First-principles data

Q: What does r²SCAN give for Zr3C (space group P6322)?
A: The mean density of states in a window of roughly ±0.4 eV centred on EF is 0.872 states/eV per atom.

Q: What does GGA-PBEsol give for Ti2Ru3RhAl2 (space group P4/mmm)?
A: The mean density of states in a window of roughly ±0.4 eV centred on EF is 0.431 states/eV per atom.

Q: What does GGA-PBEsol give for neutral Na on the Al site in tetragonal sodium aluminum silicide (NaAlSi) (space group P4/nmm, No. 129) (supercell of 24 atoms)?
A: The mean density of states in a window of roughly ±0.4 eV centred on EF is 0.232 states/eV per atom.

Task: estimate the GGA-PBEsol result for BaIr2P2 (space group I4/mmm).
Answer: mean density of states in a window of roughly ±0.4 eV centred on EF 0.462 states/eV per atom